Calculated properties

PET-OMat-S (machine-learned potential) predicts that WAlC2 in P3m1, No. 156 has a mean atomic volume of 12.8 Å³ per atom. Measurements on unstrained TiGe2 (Fddd) find a band gap of 0 eV (metallic, no gap). MS2 gives TiGe2 in I4/mmm (on the lattice of MoGe2) a computed VBM–CBM gap of 0.00 eV. rVV10 predicts that VNO5 in P4/nmm, No. 129 (remark: without LO-TO splitting) has a highest phonon wavenumber at q = 0 (without LO–TO splitting) of 978 cm^-1. PET-MAD-S 1.6 (machine-learned potential) gives ScNbO4 in Cmc21 (+0.8% biaxial strain in the (001) plane) a lowest ω_opt(Γ) (< 0 if imaginary) of -29.23 cm^-1. DFT-PBEsol predicts that TaSi2 in Cmcm, No. 63 (using the HfSi2 cell parameters) (remark: without LO-TO splitting) has a highest phonon wavenumber at q = 0 (without LO–TO splitting) of 381 cm^-1. SevenNet-l3i5 (machine-learned potential) gives Pb5S3Se2 in R-3m, No. 166 (-1.5% [0001] uniaxial strain) a total energy per atom referenced to zero strain of 0.797 meV/atom and an applied uniaxial stress (σ > 0 for tension) of -0.593 GPa. AK13 predicts that RbKAuP in P21/m has a direction-averaged hole mass mh (harmonic mean) of 2.564 m0. EAM (force field) gives Pt8AgAu in P2/m a lowest ω_opt(Γ) (< 0 if imaginary) of 37.54 cm^-1. DFT (LDA) gives ScSbSe3 in P21/m, No. 11 (-1% [100] uniaxial strain) a total energy per atom referenced to zero strain of 0.628 meV/atom and an applied uniaxial stress (σ > 0 for tension) of -0.809 GPa. r2SCAN+rVV10 predicts that Pb5SnS4Se2 in P-3m1, No. 164 (remark: doubtful) has a direction-averaged hole mass mh (harmonic mean) of 0.111 m0. DFT-r2SCAN gives La2O2Te in I4/mmm, No. 139 (+2.25% [110] uniaxial strain) a total energy per atom referenced to zero strain of 4.266 meV/atom and an applied uniaxial stress (σ > 0 for tension) of 2.789 GPa. DFT (LDA) gives Hf2Ta3N4 in P-3m1, No. 164 (using the Hf2Zr3N4 cell parameters) a near-Fermi-level density of states (DOS, window half-width ≈ 0.2 eV) of 0.377 states/eV per atom. HISS predicts that chalcopyrite BeSnAs2 in I-42d, No. 122 has a computed Eg^dir of 1.783 eV. HSE06+D3(BJ) gives Hf2TiSe3Te3 in P3m1, No. 156 a formation energy of -1.20 eV per atom. DFT-r2SCAN gives HZnOF in Pnma, No. 62 (remark: without LO-TO splitting) a highest phonon wavenumber at q = 0 (without LO–TO splitting) of 3689 cm^-1. DFT-PBEsol predicts that IrCu2 in C2/m, No. 12 has a formation energy of 0.19 eV per atom. mBEEF gives NiMgZn5 in P4/mmm, No. 123 a near-Fermi-level density of states (DOS, window half-width ≈ 0.2 eV) of 0.346 states/eV per atom. DFT-r2SCAN predicts that Cd3Hg2S4Te in Imm2, No. 44 (biaxially strained by +3% in the (100) plane, cell otherwise fixed) (remark: without LO-TO splitting) has a highest phonon wavenumber at q = 0 (without LO–TO splitting) of 251 cm^-1. DFT-r2SCAN predicts that HgAlSF in P3m1, No. 156 has a direction-averaged hole mass mh (harmonic mean) of 0.708 m0. DFT-HSE06 gives Sr2As2O2Te3 in C2/m, No. 12 a computed VBM–CBM gap of 0.77 eV. DFT-PBEsol gives TaNi2Si2 in I4/mmm, No. 139 (using the HfNi2Si2 cell parameters) a near-Fermi-level density of states (DOS, window half-width ≈ 0.2 eV) of 0.457 states/eV per atom. DFT-PBEsol gives Zn3C in R-3m a (ρλ)_ab of 7.995 10⁻¹⁶ Ω m² and a bulk resistivity × MFP, c direction of 11.97 10⁻¹⁶ Ω m². DFT-HSE06 gives TlGeSbI6 in P312, No. 149 a formation energy of -0.51 eV per atom. DFT-PBEsol gives Li6PO5F in F-43m a lowest ω_opt(Γ) (< 0 if imaginary) of -191.2 cm^-1, an average electronic part of the relative permittivity of 2.463, a long-wavelength refractive index n∞ averaged over polarisation directions of 1.569 and an optical anisotropy Δn (ne − no) of 0.000. HSEsol predicts that MgLaPd2Al in I-4m2, No. 119 has a near-Fermi-level density of states (DOS, window half-width ≈ 0.2 eV) of 0.453 states/eV per atom. PET-OMat-S (machine-learned potential) gives Nb3FeRh2 in P4/mmm, No. 123 (remark: without LO-TO splitting) a highest phonon wavenumber at q = 0 (without LO–TO splitting) of 214 cm^-1. r2SCAN+D3(BJ)-ATM predicts that CsBrF2 in Pnnm has a direction-averaged hole mass mh (harmonic mean) of 2.996 m0 and a highest Γ-point phonon frequency of the simulation cell of 449.9 cm^-1. MS0 predicts that TaPt4 in I4/m, No. 87 has a near-Fermi-level density of states (DOS, window half-width ≈ 0.4 eV) of 0.972 states/eV per atom. TM predicts that Hf3TiPd2 in P4mm, No. 99 (-1.6% isotropic strain within the (001) plane) has a computed VBM–CBM gap of 0.00 eV. DFT-r2SCAN predicts that BeCuSn2As4 in I-42m, No. 121 has a lowest ω_opt(Γ) (< 0 if imaginary) of 75.57 cm^-1. DFT-PBEsol gives MgCdI2 in P63/mmc (remark: doubtful: two programs disagree under PBEsol) a mean atomic volume of 40.4 Å³ per atom. DFT-HSE06 predicts that Li6BiSb in P4/mmm, No. 123 (1:1 superlattice) has a computed VBM–CBM gap of 0.83 eV.